Simulation summary

Crystal, Symmetry, System, Theory, Computed occupied-unoccupied gap [eV]
beta-Ga2Se3, -, "Rh-on-Ga substitution (Rh_Ga) (site 1 of 2), doped with 8.33% rhodium", HSEsol, 0.843
monoclinic Ga6Al2N5P3, Pm, "C-on-P substitution (C_P) (site 1 of 3), substitution level 1/6", HSE06 hybrid DFT, 0.000
YP5, P21/m, "Sr substituting for Y, 1 in 6", DFT (PBEsol), 0.000
monoclinic Ga5P3Se3, Pm, "Te-on-Se substitution (Te_Se) (2-fold site), substitution level 1/9", vdW-DF3-opt1, 0.188